* Ge3N4 (P31c): r²SCAN r2SCAN-BTE phonon thermal conductivity at 300 K, maximised over all directions 59.13 W m⁻¹ K⁻¹
* GaCuBa2 (R3m): r²SCAN, with independent particles k (film, λ = 365 nm) 1.47, optical constant n of the film at a wavelength of 365 nm 1.65
* InCo3Zr3 (Cmcm): r²SCAN ΔHf -0.20 eV/atom
* ReTeSe (F-43m): strained cells' levels (r²SCAN, without spin-orbit coupling) deformation potential constant E1 for electrons 1.7 eV